Computed values

At the PBEsol+D3(BJ) level, the (10-10) face of Ca3Ag3As2Sb (P-62m) (d_slab = 18.7 Å) shows an electron work function of 2.30 eV.
At the PBEsol level, the (010) face of Nb5Mo (Cmmm) (d_slab = 20.5 Å) shows a surface energy per unit area of 2.36 J/m².
At the PBEsol level, BaPd2Ge (R-3m) shows an E_f of -0.64 eV per atom.
According to HISS, MgCdZnTe3 (Imm2) has a calculated Eg^dir of 2.479 eV.
According to r2SCAN+D4, V_La× in BaLaNO (Pmc2_1) (32-atom supercell, referenced to the pure elements) (remark: doubtful: it includes the strain energy of another functional's geometry) has an E_form of 7.49 eV.
According to r²SCAN, the (0001) surface of Au2Sb (P63/mmc) (17.1 Å film) has a surface energy per unit area of 1.15 J/m².
At the PBEsol level, Y2Sc4Sn3O2 (I4/mmm) shows a density of states N(E) averaged over approximately EF ± 0.4 eV of 0.524 states/eV per atom, a modulus of rigidity (Hill average) of 54.84 GPa, a VRH Young's modulus of 136.7 GPa, a C11 of 163.8 GPa, a C12 of 75.93 GPa and a C13 of 42.53 GPa.
At the PBEsol level, WMn2Si (Fm-3m) shows a K0 of 297 GPa.
According to evGW0@PBEsol, Ag_Bi in tetragonal zircon BiVO4 (I4_1/amd) (1-in-8 replacement) has a calculated maximum gap around the Fermi energy of 2.793 eV and a calculated highest occupied to lowest unoccupied eigenvalue gap of 1.657 eV.
At the r²SCAN level, the (10-10) face of Mo2CoNi2Si4 (P-3m1) (d_slab = 6.5 Å) shows an electron work function of 4.75 eV.
At the r2SCAN+rVV10 level, 2H-MoSe2 shows a calculated maximum gap around the Fermi energy of 0.949 eV and a calculated highest occupied to lowest unoccupied eigenvalue gap of 0.949 eV. In the lab, MoSe2 (P63/mmc) shows a band gap of 1.1 eV (n-type).
According to r2SCAN+D3(BJ), Zr2VTe6 (C2/m) has a magnetization M of 0.19 μ_B/atom.
At the PBEsol+D3(BJ) level, Si_Ge× in GeSiC (P-3m1) (24-atom supercell, referenced to the pure elements) (remark: doubtful: it includes the strain energy of another functional's geometry) shows an E_form of -0.40 eV.
According to vdW-DF2, the (010) face of Y6Au5Sn (Cmmm) (d_slab = 22.8 Å) has a density of states N(E) averaged over approximately EF ± 0.2 eV of 0.735 states/eV per atom.
According to HISS, the (100) face of FePd3Cu (Cmcm) (d_slab = 5.8 Å) has a magnetization M of 0.81 μ_B/atom.
According to BEEF-vdW, Se_i× in Pt2SSe2Te (Pm) (24-atom supercell, referenced to the pure elements) (remark: doubtful: it includes the strain energy of another functional's geometry) has an E_form of 2.78 eV.
According to WC, Te substituting for Se in Mg6S5Se (C2/m) (1 in 6) has a calculated maximum gap around the Fermi energy of 2.307 eV and a calculated highest occupied to lowest unoccupied eigenvalue gap of 2.307 eV.
According to PBEsol, KNaHg2Br6 (R-3) has an electron band mass of 0.47 m0.
According to MS1, Sn_Ge in Cu7Ge (Fm-3m) (1-in-4 replacement) (remark: doubtful: it includes the strain energy of another functional's geometry) has an energy of substitution of 0.39 eV.
According to PBEsol, the (001) surface of Pd6Al5 (Immm) (12.9 Å film) has an electron work function of 4.82 eV.
According to r2SCAN+D3(BJ)-ATM, VMoN2 (P-6m2) has a density of states N(E) averaged over approximately EF ± 0.2 eV of 0.467 states/eV per atom and a mean Fermi velocity ⟨vF⟩ of 4.380 10⁵ m/s.
According to PBEsol, Mg4VO5 (I4/m) (remark: not the ground state) has an electron band mass of 0.35 m0.
According to AM05, Ba2Mg17 (R-3m) has a density of states N(E) averaged over approximately EF ± 0.4 eV of 0.512 states/eV per atom.
According to r2SCAN+rVV10, Bi_S (next to 1 Li) in Li2ThTl2S4 (C2/m) (1-in-16 replacement) has a calculated maximum gap around the Fermi energy of 0.876 eV and a calculated highest occupied to lowest unoccupied eigenvalue gap of 0.255 eV.